First-principles data

[r²SCAN] tetragonal V2La3N6 (001) [I4/mmm, tetragonal]: vacuum work function = 1.8 eV
[r²SCAN] tetragonal Sc2ON (001) [I4_1/amd, tetragonal]: vacuum work function = 1.4 eV
[r2SCAN+rVV10] rhombohedral Ag3Cl4 (0001) [R-3m, rhombohedral]: vacuum work function = 7.3 eV
[r²SCAN] NbTcO4 [Pbcn], (101) surface: vacuum work function = 4.8 eV
[r²SCAN] hexagonal SnNb2TaC2 (0001) [P6_3/mmc, hexagonal]: vacuum work function = 4.8 eV
[r²SCAN] Mg13In4Al12 [I-43m], (310) surface: vacuum work function = 3.9 eV
[LDA] monoclinic Hf5Y4N10 (211) [P2/m, monoclinic]: vacuum work function = 2.6 eV
[r2SCAN+rVV10] orthorhombic TiSb2 (130) [Pnnm, orthorhombic]: vacuum work function = 4.4 eV
[r²SCAN] rhombohedral Tc4Ti2Sc (0001) [R-3m, rhombohedral]: vacuum work function = 3.5 eV
[r²SCAN] monoclinic Ti6BN3 (20-1) [P2_1/m, monoclinic]: vacuum work function = 4.3 eV
[r²SCAN] Sc3Ni7B2 [R-3m], (01-18) surface, no spin: vacuum work function = 4.1 eV
[r²SCAN] FeSi [Pm-3m], (110) surface, no spin: vacuum work function = 5.0 eV